Relaxed structures from a DFT study of randomly placed Mg atoms on Al sites in IrAl (Pm-3m); 6.1 per 100 lattice sites, or 12% of the Al sites

They can include metastable forms, forms that only their symmetry keeps from distorting, and reference structures, such as a clean host or a free molecule. Many lattices were held, and may come from another functional. Learned potentials proposed many of the starting structures, and made any amorphous part.

A periodic cell (93 Al, 106 Ir and 13 Mg atoms), relaxed in PBEsol with the lattice free:
212
Lattice="-0.0019 -11.9874 5.9916 2.9991 -6.0012 -11.9992 14.9722 2.9987 2.9949" pbc="T T T"
Mg 4.496 -7.499 -10.499
Ir 2.964 -9.018 -8.977
Ir 5.993 -8.985 -8.951
Ir 6.026 -5.97 -8.984
Ir 8.991 -5.994 -9.004
Ir 11.986 -5.996 -8.979
Ir 2.996 -5.997 -8.947
Mg 4.489 -13.493 -7.506
Al 4.491 -10.511 -7.506
Al 7.49 -10.498 -7.528
Al 4.499 -7.497 -7.521
Al 7.491 -7.492 -7.502
Al 10.483 -7.495 -7.502
Al 13.474 -7.495 -7.5
Al 4.494 -4.5 -7.504
Al 7.49 -4.489 -7.481
Al 10.485 -4.498 -7.504
Al 13.475 -4.495 -7.499
Al 16.496 -4.478 -7.505
Ir 2.988 -14.986 -6.001
Ir 5.984 -15.038 -6.003
Ir 2.96 -11.962 -5.981
Ir 12.009 -11.958 -5.988
Ir 5.982 -11.938 -6
Ir 8.987 -11.939 -6.006
Ir 2.995 -8.988 -6.005
Ir 5.991 -8.986 -5.994
Ir 8.984 -8.987 -6.004
Ir 11.977 -8.986 -6.007
Ir 14.961 -8.994 -6.006
Ir 2.994 -6 -5.993
Ir 5.967 -6.023 -6.023
Ir 9.013 -6.021 -6.025
Ir 11.984 -5.995 -5.994
Ir 14.968 -6 -5.999
Ir 2.984 -3.013 -5.994
Ir 5.936 -3.004 -6.043
Ir 9.039 -3.003 -6.045
Ir 11.988 -3.003 -5.999
Ir 14.952 -3.027 -5.975
Al 4.479 -16.506 -4.513
Al 7.488 -16.47 -4.509
Al 10.476 -16.483 -4.503
Al 4.518 -13.493 -4.531
Mg 7.483 -13.494 -4.515
Al 10.453 -13.489 -4.53
Al 13.478 -13.491 -4.51
Al 4.496 -10.494 -4.507
Al 7.486 -10.511 -4.506
Al 10.476 -10.498 -4.489
Al 13.474 -10.493 -4.51
Al 16.49 -10.495 -4.513
Al 4.497 -7.498 -4.506
Al 7.486 -7.473 -4.506
Al 10.477 -7.497 -4.506
Al 13.477 -7.494 -4.509
Al 16.471 -7.501 -4.509
Al 1.504 -4.501 -4.503
Al 4.514 -4.499 -4.499
Mg 7.486 -4.486 -4.503
Al 10.461 -4.492 -4.5
Al 13.475 -4.499 -4.502
Al 16.477 -4.497 -4.505
Al 10.457 -1.497 -4.475
Al 13.483 -1.503 -4.504
Al 16.476 -1.496 -4.522
Ir 3.013 -14.958 -2.984
Ir 5.967 -15.006 -2.992
Ir 9.009 -15.013 -2.991
Ir 11.98 -14.99 -2.993
Ir 14.944 -15.017 -3.025
Ir 2.986 -11.986 -3.013
Ir 5.958 -11.968 -2.983
Ir 8.982 -11.995 -3.008
Ir 12 -12.019 -3.03
Ir 14.949 -11.963 -3.034
Ir 2.993 -8.996 -3.024
Ir 5.985 -8.996 -3.015
Ir 8.958 -8.974 -3.038
Ir 12.003 -8.969 -3.037
Ir 14.97 -8.99 -3.013
Ir 2.991 -6.005 -3.02
Ir 5.962 -6.029 -2.993
Ir 9.017 -6.025 -2.981
Ir 11.988 -5.997 -3.004
Ir 14.977 -5.996 -3.009
Ir 2.981 -3.016 -3.017
Ir 5.932 -3.011 -2.952
Ir 9.018 -3.031 -2.967
Ir 12.019 -3.025 -3.022
Ir 14.986 -3.002 -2.998
Al 4.494 -13.488 -1.513
Al 7.484 -13.491 -1.507
Al 10.479 -13.466 -1.512
Al 13.493 -13.489 -1.509
Mg 16.466 -13.493 -1.509
Al 1.501 -10.499 -1.491
Al 4.494 -10.492 -1.506
Al 7.509 -10.499 -1.508
Mg 10.485 -10.486 -1.509
Al 13.452 -10.496 -1.512
Al 16.474 -10.513 -1.515
Al 1.496 -7.5 -1.51
Al 4.498 -7.495 -1.485
Al 7.493 -7.499 -1.51
Al 10.479 -7.517 -1.507
Al 13.476 -7.497 -1.512
Al 16.472 -7.495 -1.509
Al 1.495 -4.497 -1.508
Al 4.491 -4.507 -1.479
Al 7.492 -4.493 -1.524
Al 10.485 -4.478 -1.497
Al 13.478 -4.496 -1.508
Al 16.478 -4.498 -1.511
Al 1.501 -1.501 -1.487
Al 4.492 -1.502 -1.495
Al 7.508 -1.497 -1.52
Mg 10.488 -1.477 -1.489
Al 13.461 -1.497 -1.504
Ir 2.992 -9 -0.07
Ir 2.935 -6 -0.062
Ir 6.052 -5.994 -0.057
Ir 2.989 -2.999 -0.055
Ir 3.011 -12.027 -0.033
Ir 5.962 -11.972 -0.023
Ir 8.984 -11.991 -0.009
Ir 12.003 -12.018 0.004
Ir 14.955 -11.962 0.011
Ir 6.018 -9.018 -0.04
Ir 8.97 -8.961 0.005
Ir 12.009 -8.966 0.005
Ir 14.98 -8.988 -0.025
Ir 9.007 -5.993 -0.007
Ir 11.988 -5.995 -0.014
Ir 14.976 -5.997 -0.024
Ir 6.019 -2.97 -0.013
Ir 8.972 -3.023 0.04
Ir 12.011 -3.025 0.025
Ir 14.978 -3.004 -0.013
Ir 3.018 0.014 -0.02
Ir 5.986 -0.009 0.008
Ir 14.983 -0.014 -0.014
Ir 8.936 -0.002 0.063
Ir 12.035 -0.002 0.057
Al 1.501 -13.475 1.493
Al 4.511 -13.491 1.495
Mg 7.477 -13.518 1.493
Mg 1.497 -10.497 1.487
Al 4.475 -10.475 1.491
Al 7.482 -10.515 1.491
Al 10.478 -10.495 1.49
Al 13.474 -10.489 1.485
Al 16.476 -10.494 1.487
Al 1.522 -7.516 1.516
Mg 4.496 -7.475 1.488
Al 7.467 -7.492 1.515
Al 10.482 -7.491 1.49
Al 13.483 -7.491 1.489
Al 1.519 -4.479 1.498
Mg 4.493 -4.507 1.487
Al 7.468 -4.496 1.499
Al 10.483 -4.492 1.494
Al 13.476 -4.497 1.494
Al 4.472 -1.516 1.495
Al 7.48 -1.497 1.505
Al 10.479 -1.493 1.484
Al 13.48 -1.504 1.501
Al 10.478 1.498 1.481
Al 13.479 1.501 1.501
Ir 12.036 -11.989 2.947
Ir 9 -8.979 2.942
Ir 3.006 -12.034 3.005
Ir 5.959 -11.98 3.018
Ir 8.958 -11.966 2.976
Ir 14.988 -12 2.994
Ir 3.015 -9.022 3.01
Ir 5.998 -9.041 2.983
Ir 12.007 -8.959 2.97
Ir 14.957 -9.023 2.956
Ir 2.957 -5.967 3.009
Ir 6.023 -5.962 3.011
Ir 9.025 -5.958 2.969
Ir 11.982 -5.986 2.989
Ir 14.947 -5.972 2.953
Ir 6.018 -2.958 3.021
Ir 8.993 -2.983 3.01
Ir 11.972 -2.993 3.004
Ir 14.958 -3.002 2.987
Ir 11.968 -0.002 3.018
Ir 14.941 -0.03 2.974
Al 1.497 -10.473 4.467
Al 4.493 -10.493 4.49
Al 7.508 -10.472 4.491
Mg 10.484 -10.503 4.496
Al 13.457 -10.491 4.488
Al 4.491 -7.49 4.486
Mg 7.491 -7.493 4.494
Al 10.459 -7.513 4.49
Al 13.492 -7.497 4.486
Al 7.486 -4.508 4.494
Al 10.475 -4.496 4.493
Al 13.473 -4.497 4.487
Al 13.471 -1.492 4.492
Ir 5.989 -9.04 5.989
Ir 8.991 -8.98 6.05
Ir 12.003 -8.956 6.009
Ir 14.952 -9.027 5.995
Ir 11.968 -5.985 5.979
Ir 14.911 -5.995 5.976
Ir 14.929 -2.973 5.957
Al 13.475 -7.487 7.506
Ir 14.969 -8.992 8.939

A periodic cell (93 Al, 106 Ir and 13 Mg atoms), relaxed in PBEsol with the lattice free:
212
Lattice="-3.0027 11.9966 5.9876 3.0025 -6.0026 11.9838 14.9825 2.9904 0.0021" pbc="T T T"
Al 1.498 1.508 1.501
Al 4.497 1.491 1.5
Al 7.512 1.49 1.501
Mg 10.484 1.494 1.496
Al 7.491 4.491 1.497
Al 10.487 4.472 1.5
Al 13.482 4.49 1.498
Ir 2.996 -0.01 2.998
Ir 5.986 -0.001 2.994
Ir -0.029 2.974 3.027
Ir 3.023 2.966 3.031
Ir 5.992 2.993 3.004
Ir 8.964 3.019 3.019
Ir 12.012 3.022 3.012
Ir 14.988 2.991 2.987
Ir -0.026 6.007 3.026
Ir 3.021 6.003 3.025
Ir 5.998 5.981 2.999
Ir 8.989 5.99 2.989
Ir 11.979 6.003 2.993
Al 1.496 -1.498 4.493
Al 4.493 -1.496 4.493
Al 1.499 1.503 4.492
Al 4.495 1.497 4.499
Al 7.49 1.499 4.5
Al 10.487 1.495 4.477
Al 13.481 1.475 4.516
Al 1.498 4.496 4.476
Al 4.495 4.495 4.493
Al 7.487 4.494 4.495
Al 10.486 4.497 4.493
Al 13.483 4.488 4.498
Al -1.501 7.498 4.49
Al 1.497 7.491 4.487
Al 4.493 7.492 4.493
Al 7.488 7.491 4.491
Al 10.486 7.491 4.513
Al 13.479 7.491 4.493
Al 7.489 10.489 4.468
Al 10.486 10.485 4.488
Ir 2.993 -0.001 5.984
Ir 5.967 0.032 5.963
Ir 8.999 0.032 5.97
Ir 11.939 -0.001 5.999
Ir 15.036 0.003 5.988
Ir 0.006 3.013 5.999
Ir 2.996 3.003 5.993
Ir 5.987 3.009 5.987
Ir 8.982 3.001 5.991
Ir 11.957 3.021 5.966
Ir 15.008 3.025 5.961
Ir 0.006 5.996 5.999
Ir 2.994 5.993 5.989
Ir 5.982 5.995 5.981
Ir 8.962 5.97 5.959
Ir 12.011 5.977 5.962
Ir 0.002 8.987 5.997
Ir 2.988 8.99 5.993
Ir 5.983 8.986 5.992
Ir 8.957 9.012 5.966
Ir 12.01 9.018 5.962
Ir -0.002 11.97 6.006
Ir 2.982 11.978 6.005
Ir 5.965 11.957 5.972
Ir 9.014 11.965 5.967
Ir 11.988 11.988 5.982
Ir 11.983 14.967 5.987
Al 1.48 -1.499 7.514
Al 4.515 -1.505 7.494
Mg 7.493 -1.522 7.512
Al 10.475 -1.508 7.495
Al 1.497 1.5 7.49
Al 4.494 1.501 7.49
Al 7.493 1.474 7.496
Al 10.506 1.5 7.495
Mg 13.487 1.493 7.489
Al 1.497 4.501 7.493
Al 4.493 4.5 7.512
Al 7.489 4.496 7.493
Al 10.488 4.512 7.516
Al 13.481 4.476 7.491
Al -1.501 7.499 7.488
Al 1.495 7.498 7.487
Al 4.492 7.497 7.488
Al 7.503 7.497 7.487
Mg 10.485 7.492 7.488
Al 13.468 7.489 7.491
Al -1.503 10.498 7.481
Al 1.495 10.492 7.488
Al 4.488 10.492 7.488
Al 7.486 10.51 7.491
Al 10.482 10.471 7.509
Al 10.463 13.485 7.488
Ir 2.969 6.028 8.95
Ir 5.996 6.026 8.945
Ir 3.003 -3.031 8.952
Ir 5.919 -3.029 9.015
Ir 9.081 -3.034 9.017
Ir 14.98 -0.065 8.992
Ir 3.013 0.011 8.953
Ir 5.945 0.042 8.986
Ir 9.041 0.04 8.992
Ir 11.977 -0.041 9.021
Ir 0.01 3.018 8.989
Ir 2.971 2.982 8.956
Ir 6.009 2.99 8.954
Ir 8.964 2.98 8.959
Ir 11.982 2.989 8.985
Ir 14.985 3.047 8.988
Ir 0.005 6.006 8.988
Ir 8.942 5.991 8.98
Ir 12.04 5.993 8.983
Ir 0.001 8.998 8.981
Ir 2.991 9.005 8.969
Ir 5.97 9 8.969
Ir 8.934 8.997 8.984
Ir 12.037 8.999 8.983
Ir 5.952 11.971 9.002
Ir 8.988 12 8.979
Ir 12.01 12.022 8.95
Al 4.492 -4.511 10.491
Al 4.497 -1.508 10.506
Mg 7.498 -1.514 10.472
Al 10.478 -1.51 10.488
Al 13.489 -1.514 10.487
Al 16.484 -1.497 10.482
Al 1.5 1.478 10.485
Al 4.495 1.516 10.488
Al 7.493 1.471 10.481
Al 10.493 1.508 10.487
Al 13.506 1.485 10.463
Mg 16.481 1.483 10.486
Al 1.514 4.496 10.485
Mg 4.491 4.498 10.498
Al 7.493 4.493 10.488
Mg 10.486 4.493 10.506
Al 13.467 4.489 10.491
Al 1.486 7.504 10.479
Al 4.494 7.479 10.507
Al 7.494 7.499 10.482
Al 10.486 7.493 10.467
Al 13.486 7.495 10.487
Al 4.491 10.494 10.508
Al 7.506 10.498 10.485
Mg 10.488 10.491 10.486
Al 13.463 10.492 10.487
Ir 2.943 9.012 11.92
Ir 6.033 9.01 11.924
Ir 2.995 -3.065 11.985
Ir 6.007 -3.072 11.999
Ir 9.023 -3.045 12.025
Ir 11.978 -2.993 11.963
Ir 15.018 -2.994 11.96
Ir 3.001 0.024 11.982
Ir 6 0.021 11.99
Ir 9.026 -0.007 12.018
Ir 11.993 -0.024 11.992
Ir 14.957 -0.033 12.015
Ir 8.953 2.939 11.984
Ir 12.038 2.929 11.984
Ir 2.945 2.952 11.98
Ir 6.032 2.952 11.981
Ir 14.968 3.013 12.012
Ir -0.019 6.002 11.981
Ir 2.91 6.023 11.951
Ir 6.058 6.017 11.951
Ir 8.968 6.04 11.987
Ir 12.039 6.036 11.985
Ir 14.985 5.995 11.983
Ir -0.009 9.003 11.97
Ir 8.984 8.979 12.015
Ir 12.005 8.976 12.011
Mg 4.5 -1.515 13.485
Al 7.478 -1.513 13.458
Al 1.5 1.49 13.478
Al 4.499 1.494 13.475
Al 7.491 1.485 13.479
Al 10.494 1.504 13.477
Al 13.492 1.483 13.48
Al 16.503 1.487 13.459
Al 1.519 4.496 13.475
Mg 4.493 4.511 13.461
Al 7.495 4.495 13.472
Mg 10.494 4.482 13.461
Al 13.465 4.488 13.475
Al 1.512 7.497 13.477
Mg 4.492 7.494 13.48
Al 7.478 7.49 13.479
Al 10.491 7.471 13.479
Al 13.486 7.488 13.481
Al 10.482 10.507 13.46
Al 13.479 10.486 13.478
Ir 2.976 2.963 15.005
Ir 6.011 2.963 15.005
Ir 8.976 2.96 15.004
Ir 12.017 2.957 15
Ir 14.987 2.986 14.976
Ir -0.015 5.981 14.973
Ir 2.943 5.977 15.034
Ir 6.039 5.975 15.034
Ir 8.99 6.005 15.003
Ir 12.017 6.004 14.999
Ir 14.985 5.982 14.972
Ir 9.022 8.983 14.979
Ir 11.988 8.976 14.979
Al 4.498 7.506 16.45
Al 1.496 4.485 16.476
Al 4.496 4.491 16.452
Al 7.495 4.482 16.472
Al 7.502 7.483 16.48
Al 10.493 7.482 16.493
Al 13.484 7.485 16.474

A periodic cell (93 Al, 106 Ir and 13 Mg atoms), relaxed in PBEsol with the lattice free:
212
Lattice="0.0002 -5.9899 12.002 -8.9838 8.9854 6.0011 -11.9855 -8.9906 -3.0036" pbc="T T T"
Al -13.487 -7.473 -1.487
Al -10.466 -7.493 -1.527
Ir -11.926 -8.994 -0.05
Ir -15.012 -5.961 -0.019
Ir -11.937 -5.993 0.004
Ir -8.999 -5.978 0.029
Ir -9.02 -3.02 0.025
Ir -6.021 -3.023 0.075
Mg -13.503 -7.515 1.502
Al -10.503 -7.496 1.494
Al -16.474 -4.519 1.5
Al -13.486 -4.524 1.477
Al -10.49 -4.5 1.501
Al -7.491 -4.503 1.506
Al -4.487 -4.498 1.483
Al -13.479 -1.504 1.497
Al -10.485 -1.501 1.502
Al -7.491 -1.501 1.482
Al -4.493 -1.505 1.493
Al -1.499 -1.5 1.512
Al -4.494 1.499 1.516
Ir -3 -0.006 2.899
Ir -8.966 -8.986 3
Ir -11.955 -5.966 3.033
Ir -8.979 -6 3.008
Ir -5.988 -6.008 3.005
Ir -2.996 -3.062 2.964
Ir -17.963 -3.006 2.998
Ir -14.975 -2.993 3.006
Ir -11.988 -3.002 3.006
Ir -8.999 -3.004 3.012
Ir -6.023 -3.033 3.001
Ir -17.965 -0.059 2.996
Ir -14.946 -0.032 2.971
Ir -11.98 -0.023 2.996
Ir -9.005 -0.018 3.007
Ir -6.055 -0.007 2.968
Ir -8.963 2.958 3.027
Ir -6.018 3.026 2.983
Ir -11.919 -8.984 3.053
Ir -14.979 -5.937 3.06
Al -13.481 -10.487 4.488
Al -10.483 -10.484 4.501
Al -13.481 -7.49 4.491
Al -10.484 -7.489 4.505
Al -7.489 -7.495 4.497
Al -16.477 -4.493 4.5
Al -13.48 -4.496 4.499
Al -10.486 -4.499 4.501
Al -7.488 -4.502 4.504
Al -4.492 -4.472 4.522
Al -19.469 -1.507 4.491
Al -16.468 -1.485 4.497
Al -13.481 -1.501 4.492
Al -10.488 -1.506 4.495
Al -7.471 -1.497 4.499
Mg -4.474 -1.481 4.506
Mg -1.509 -1.476 4.499
Mg -16.47 1.491 4.499
Al -13.5 1.514 4.494
Al -10.485 1.489 4.494
Al -7.464 1.49 4.502
Mg -4.48 1.474 4.509
Mg -13.485 4.5 4.499
Al -10.505 4.493 4.472
Al -7.483 4.491 4.504
Ir -12.002 -11.947 5.973
Ir -14.981 -8.971 6.037
Ir -11.986 -8.975 6.015
Ir -8.995 -8.978 5.995
Ir -14.979 -5.988 6.021
Ir -11.99 -5.99 6.012
Ir -9.002 -5.993 5.999
Ir -6.026 -6.026 5.968
Ir -17.958 -3.008 5.997
Ir -14.974 -3.006 6
Ir -11.989 -3.005 5.998
Ir -9.011 -3.001 6
Ir -6.056 -2.997 6.007
Ir -2.962 -3.022 6.029
Ir -17.975 -0.036 6.03
Ir -14.942 -0.04 6.018
Ir -11.98 -0.019 5.987
Ir -9.006 -0.008 5.995
Ir -11.949 2.953 6.015
Ir -8.987 2.987 5.998
Ir -6.017 3.022 6.031
Ir -11.921 5.984 6.036
Ir -8.968 5.98 6
Ir -9.003 8.955 6.012
Ir -6.053 0.005 6.062
Ir -2.995 0.005 6.124
Ir -14.969 2.976 6.05
Al -13.485 -10.483 7.528
Al -10.497 -10.505 7.503
Al -16.479 -7.486 7.505
Al -13.486 -7.489 7.508
Al -10.489 -7.49 7.505
Al -7.492 -7.486 7.519
Al -4.472 -7.468 7.522
Al -16.475 -4.496 7.5
Al -13.482 -4.496 7.502
Al -10.491 -4.493 7.499
Al -7.475 -4.49 7.501
Mg -4.496 -4.489 7.499
Al -1.518 -4.514 7.499
Al -19.493 -1.5 7.498
Al -16.471 -1.5 7.495
Al -13.475 -1.503 7.495
Al -10.488 -1.5 7.495
Al -7.495 -1.498 7.506
Al -4.491 -1.52 7.491
Al -16.47 1.492 7.479
Al -13.472 1.493 7.495
Al -10.484 1.492 7.497
Al -7.495 1.5 7.503
Al -4.493 1.499 7.493
Al -10.48 4.486 7.494
Al -7.489 4.492 7.497
Ir -6.029 -9.013 8.911
Ir -11.993 -11.984 8.999
Ir -8.989 -11.935 9.004
Ir -11.975 -8.95 8.986
Ir -9.028 -9 8.976
Ir -15.006 -8.948 8.993
Ir -17.962 -5.987 8.995
Ir -14.978 -5.979 9.006
Ir -11.998 -5.982 9.005
Ir -9.032 -5.96 8.977
Ir -6.032 -5.957 8.971
Ir -2.968 -5.957 9.016
Ir -20.925 -3.021 9.015
Ir -17.956 -2.995 8.988
Ir -14.973 -2.996 8.99
Ir -11.986 -2.996 8.987
Ir -9.001 -2.986 8.993
Ir -6.02 -2.95 9.031
Ir -2.975 -2.949 9.032
Ir -14.971 -0.009 8.99
Ir -11.979 -0.014 8.976
Ir -8.993 -0.001 8.985
Ir -5.991 0.017 9.019
Ir -11.978 2.969 8.989
Ir -8.984 2.983 8.993
Ir -5.986 2.998 9.008
Ir -8.948 5.955 8.979
Mg -13.488 -10.477 10.503
Al -10.507 -10.486 10.503
Al -7.464 -10.482 10.499
Al -16.473 -7.49 10.504
Al -13.483 -7.506 10.508
Al -10.468 -7.492 10.505
Mg -7.481 -7.494 10.502
Mg -4.521 -7.506 10.501
Al -19.474 -4.494 10.518
Al -16.473 -4.49 10.501
Al -13.483 -4.496 10.499
Al -10.487 -4.494 10.502
Al -7.484 -4.512 10.5
Al -4.493 -4.513 10.479
Al -1.478 -4.489 10.5
Al -16.469 -1.493 10.494
Al -13.485 -1.503 10.494
Al -10.487 -1.496 10.52
Al -7.483 -1.497 10.502
Al -4.49 -1.493 10.508
Al -13.482 1.496 10.495
Al -10.484 1.492 10.516
Al -7.481 1.501 10.498
Al -10.484 4.512 10.501
Al -7.483 4.496 10.499
Ir -12.035 -0.015 11.934
Ir -8.928 -0.004 11.942
Ir -11.982 2.982 11.937
Ir -11.97 -8.956 12.031
Ir -14.999 -8.948 12.033
Ir -17.937 -6.008 11.966
Ir -14.972 -5.978 11.994
Ir -11.99 -5.993 11.997
Ir -9.025 -5.973 12.027
Ir -2.972 -5.963 11.998
Ir -5.997 -5.933 12.041
Ir -17.945 -2.968 11.965
Ir -14.977 -2.998 11.981
Ir -12.006 -3.028 11.963
Ir -8.963 -3.021 11.97
Ir -5.992 -2.975 12.005
Ir -3.029 -3.006 11.978
Ir -14.99 -0.01 11.975
Ir -5.98 0.011 12.014
Ir -8.949 3.015 11.964
Al -16.475 -7.488 13.502
Mg -19.464 -4.493 13.497
Al -16.497 -4.495 13.519
Al -13.478 -4.497 13.497
Al -10.484 -4.477 13.5
Al -7.491 -4.49 13.504
Al -16.479 -1.502 13.493
Al -13.454 -1.497 13.516
Mg -10.475 -1.489 13.492
Al -7.503 -1.496 13.504
Al -4.474 -1.494 13.505
Mg -10.478 1.475 13.486
Al -7.504 1.498 13.504
Ir -14.975 -3.013 14.938
Ir -11.975 -3.065 14.996
Ir -11.978 -0.009 14.993
Ir -8.922 -0.007 15.049
Ir -5.975 0.006 15.005
Ir -8.969 3.001 14.988
Al -10.505 1.497 16.476
Al -7.487 1.521 16.5
